Li2CdPbO4 in Cmmm was studied in RPA@r2SCAN, where its E − E(P2/m ordering) equals 9.978 meV per atom.
Within DFT-HSE06, Sc4AsTeSeS in Imma (Imma order with 50% unlike pairs) (remark: doubtful: it includes the strain energy of another functional's geometry) is found to have an E − E(P2/m ordering) of 1.478 meV per atom.